Calculated properties

r²SCAN predicts that orthorhombic potassium aluminate has an optical dielectric constant of 2.59, a lowest optic-mode frequency ω$_{opt}$,min of 23 cm⁻¹, a max. Gamma-point phonon frequency (incl. LO/TO splitting) of 932 cm⁻¹ and a frequency of K vibrating in phase with its periodic images of 142 cm⁻¹.
anisotropic Eliashberg theory in r2SCAN predicts that LuAu2 in I4/mmm has a superconducting transition temperature from anisotropic Eliashberg theory with the r2SCAN functional of 0.0 K.